Calculated properties

We ran PBEsol on HSE06 geometries on La on Hf's site next to interstitial Li in monoclinic HfO2 (P21/c) (charge +2, spin 1, about C1 symmetry, nucleus: La with 7 O at 2.29 to 2.44 Å, part of the defect, 2.38 Å from the atom with the most spin) and found that its Voronoi spin population of the atom is 0.046 electrons.
We ran HSE06 on Fe on the Si site in 3C-silicon carbide (3C polytype, charge 0, spin 2, about C3v symmetry, nucleus: Si with 4 C at 1.88 to 1.89 Å, 3.07 Å from the atom with the most spin, mean of 3 alike) (remark: may be spin-contaminated) and found that its Voronoi spin population of the atom is 0.010 electrons, its s-projected spin magnetization within the atom's PAW sphere is 0.002 electrons, its atomic p spin population ρp (PAW sphere) is 0.001 electrons and its d-orbital spin population in the atom's PAW sphere is 0.003 electrons.
We ran PBEsol on HSE06 geometries on the complex formed by a substitutional Au impurity and a substitutional Se impurity in silicon (charge +2, spin 1/2, about Cs symmetry, nucleus: Si with 3 Si at 2.32 to 2.38 Å and 1 Au at 2.43 Å, 4.04 Å from the atom with the most spin, mean of 2 alike) and found that its Voronoi spin population of the atom is 0.062 electrons.